compound; space group; functional; modulus of elasticity in shear [GPa]; modulus of elasticity in tension [GPa]; Poisson's ratio σ; density [g/cm³]; bulk modulus under hydrostatic loading [GPa]; universal anisotropy index A^U
BiLi₅O₅; C2/m; r2SCAN; 57.1; 141; 0.24; 4.65; 87.6; 0.53
Bi₂MgLa; P4/nmm; r2SCAN+rVV10; 27.1; 68.9; 0.27; 8.10; 50.1; 0.19
Y8PdCu2; C2/m; r2SCAN; 19.0; 51.0; 0.34; 5.43; 52.4; 2.4
Na2ZnGeO4; Pc; r2SCAN; 29.7; 79.0; 0.33; 3.89; 75.8; 0.91